Calculated properties

gaseous TaHCl, name: chlorohydridotantalum by binary-encounter-Bethe (BEB) theory on G0W0 levels//ωB97X-D3(BJ) (remark: not checked against measurements; a ground state's spin is unsure) => Maxwellian electron-impact ionization rate coefficient at Te = 2 eV 8.2e-16 m³/s, Maxwellian electron-impact ionization rate coefficient at Te = 3 eV 4.7e-15 m³/s, Maxwellian electron-impact ionization rate coefficient at Te = 5 eV 2.3e-14 m³/s, Maxwellian electron-impact ionization rate coefficient at Te = 10 eV 9.4e-14 m³/s